{"compound": "(110)-oriented Sn2MnTe4 surface", "space_group": "C2/m, #12", "system": "11.7 Å slab", "method": "DFT-HSE06", "workfunction [eV]": 4.93}
{"compound": "(110)-oriented La2YNi surface", "space_group": "P4mm, #99", "system": "4.9 Å slab", "method": "DFT-HSE06", "workfunction [eV]": 2.58}
{"compound": "(110)-oriented Ca4ZnAl surface", "space_group": "P4/mmm, #123", "system": "5.2 Å slab", "method": "DFT-PBEsol", "workfunction [eV]": 2.85}
{"compound": "(11-20)-oriented YHf2N3 surface", "space_group": "P-3m1, #164", "system": "4.9 Å slab", "method": "DFT-r2SCAN", "workfunction [eV]": 3.18}
{"compound": "TaRu3Co2Al4", "space_group": "Amm2", "system": "(010) surface, 6.3 Å film", "method": "DFT-HSE06", "remark": "doubtful", "workfunction [eV]": 4.61}
{"compound": "(10-11)-oriented U2PN2 surface", "space_group": "P-3m1, #164", "system": "5.8 Å slab", "method": "optPBE-vdW", "workfunction [eV]": 2.64}
{"compound": "Ge18S18AsSe17", "system": "2D form", "method": "r2SCAN-L", "remark": "doubtful", "workfunction [eV]": 3.88}
{"compound": "(110)-oriented V2CrMn surface", "space_group": "Fm-3m, #225", "system": "6.1 Å slab", "method": "HISS", "workfunction [eV]": 4.93}
{"compound": "(010)-oriented SrZn2InGa surface", "space_group": "Imm2, #44", "system": "8.7 Å slab", "method": "DFT-HSE06", "workfunction [eV]": 3.60}
{"compound": "ScCr2Te4", "space_group": "C2/m", "system": "(001) surface, 12.2 Å film", "method": "DFT-r2SCAN", "workfunction [eV]": 5.14}
{"compound": "Ti2Al", "space_group": "Pnma", "system": "(100) surface, 10.2 Å film", "method": "DFT (LDA)", "workfunction [eV]": 3.95}
{"compound": "SrNi4P2", "system": "(001) film, about 9 Å thick (on the ordered crystal's own axes), with Ca for the outermost Sr", "method": "DFT-PBEsol", "workfunction [eV]": 4.11}